DFT results

## PtIBrCl in C2, No. 5
GGA-PBEsol results
heat of formation: -0.42 eV per atom

## MnRbO4 in Pnma, No. 62, rhenium-on-manganese substitution, sublattice concentration 1/4
r²SCAN+rVV10 results
substitution energy: -2.44 eV

## (110) HgMnK2Cl6 surface in P-1, No. 2, 14.4 Å thick film
HSE results
remark: not the ground state
specific surface energy: -0.04 J m⁻²

## Ga4In2P5As in P3m1, No. 156, silicon-on-gallium substitution (site 2 of 4), sublattice concentration 1/16
optB88-vdW results
remark: doubtful
calculated maximum bandgap in the neighbourhood of the Fermi energy: 0.430 eV